[r2SCAN meta-GGA] ordered HfTa1.5Nb0.5C3 (Pm, no. 6), ε_biax = -3% in the (001) plane: density of states within about 0.4 eV of the Fermi level = 0.270 states/eV per atom, energy relative to the unstrained cell = 43.24 meV/atom, mean in-plane stress, positive in tension = -20.45 GPa
[GFN1-xTB (tight binding)] Mo3TaS4Se4 (P3m1, no. 156), ε_biax = -1% in the (0001) plane (remark: doubtful: it relaxed to a cell whose proportions differ from the given one's by over 8%): density of states within about 0.4 eV of the Fermi level = 0.271 states/eV per atom, energy relative to the unstrained cell = 2.012 meV/atom, mean in-plane stress, positive in tension = -1.750 GPa
[GFN1-xTB (tight binding)] NbWMo2Se8 (niobium tungsten molybdenum selenide) (P3m1, no. 156), ε_biax = -2% in the (0001) plane: density of states within about 0.4 eV of the Fermi level = 0.290 states/eV per atom, energy relative to the unstrained cell = 7.542 meV/atom, mean in-plane stress, positive in tension = -3.302 GPa
[r2SCAN meta-GGA] Ag6MgO4 (P63mc) (remark: doubtful): density of states within about 0.4 eV of the Fermi level = 0.140 states/eV per atom
[DFT (PBE)] CaMn2P2 (calcium manganese phosphide) (P-3m1, no. 164), FM state: density of states within about 0.4 eV of the Fermi level = 0.702 states/eV per atom, spin polarisation near the Fermi level = 1.70 %, largest spin moment on one atom = 1.710 μB
[SCAN] ordered NiSi0.25Ge0.75 (Pmn21, no. 31): density of states within about 0.4 eV of the Fermi level = 0.295 states/eV per atom
[r2SCAN meta-GGA] Co3NiSi8 (cobalt nickel silicide) (Cmmm, no. 65), under uniaxial strain of +1% in the [010] direction: density of states within about 0.4 eV of the Fermi level = 0.242 states/eV per atom, energy relative to the unstrained cell = 0.518 meV/atom, uniaxial stress, positive in tension = 1.437 GPa
[DFT-LDA] PdRu2Si3 (P4mm): density of states within about 0.4 eV of the Fermi level = 0.509 states/eV per atom
[WC] Ta4CoNi3Si4 (tantalum cobalt nickel silicide) (Pm, no. 6) (remark: doubtful: the average over energy may be far from the value at the Fermi level itself, and can even change the other way): density of states within about 0.4 eV of the Fermi level = 0.587 states/eV per atom
[DFT (PBE)] Zr10Pb7 intermetallic (P-31m, no. 162): density of states within about 0.4 eV of the Fermi level = 0.678 states/eV per atom
[DFT-LDA] ScB2As3 (P-3m1), at 4.5 GPa: density of states within about 0.4 eV of the Fermi level = 0.502 states/eV per atom
[r²SCAN+rVV10] Sb2Sr2MgFe2O8 (I4/mmm, no. 139) (remark: doubtful: the average over energy may be far from the value at the Fermi level itself, and can even change the other way): density of states within about 0.4 eV of the Fermi level = 0.210 states/eV per atom, spin polarisation near the Fermi level = -24.18 %